When Mg$_2$GeP$_2$Se (space group I$\bar{4}$m2, no. 119) is calculated with HSE06, the computed minimum direct band gap is 1.38 eV.
We ran r²SCAN on BaBi2Si3O9(TeO3) (space group P213) and found that its cell volume per atom is 14 Å³ per atom.
We ran r²SCAN on intermetallic Fe$_2$CoNi$_5$ (space group I4/mmm, no. 139) and found that its magnetization M is 1.4 μB per atom.
We ran r²SCAN on chromium iron silicide (CrFe$_3$Si$_4$) (space group P2$_1$, no. 4) and found that its formation enthalpy is -0.2 eV atom⁻¹.
We ran r²SCAN on Sr6GeN2Se (space group Pmn21) (temperature: 300) and found that its lattice contribution to the thermal conductivity at 300 K, maximized over direction (Boltzmann equation, r2SCAN functional) is 1.53 W/m-K, its average LTC at 300 K excluding isotope scattering, from r2SCAN Boltzmann transport calculations is 1.41 W/m-K, its proportion of heat-carrying phonon scattering due to four-phonon interactions in an r2SCAN BTE calculation at 300 K is 10.9 %, its phonon mean free path at 50% cumulative lattice thermal conductivity at 300 K (BTE, r2SCAN) is 6.6 nm, its r2SCAN phonon thermal conductivity in the a direction at 300 K from Boltzmann transport theory is 1.53 W/m-K and its b-axis κ$_l$ at T = 300 K obtained by solving the BTE with the r²SCAN functional is 1.31 W/m-K.
When scandium gold silicide (ScAuSi) (space group F$\bar{4}$3m, no. 216) is calculated with r²SCAN, the D$_{calc}$ is 7.77 g cm⁻³, the formation energy ΔE$_{cp}$ relative to the most competing phases is 201 meV atom⁻¹ and the cohesive energy (E$_{coh}$) is 4.64 eV atom⁻¹.
We ran r²SCAN on Hf3Ti2NbN6 (space group Cm) and found that its cell volume per atom is 11 Å³ per atom.
When intermetallic Cu$_3$Ga$_3$Al (space group P$\bar{3}$m1, no. 164) is calculated with GGA-PBEsol, the D$_{calc}$ is 6.76 g cm⁻³, the formation energy ΔE$_{cp}$ relative to the most competing phases is 29 meV atom⁻¹ and the N(E$_F$) is 0.28 per eV per atom.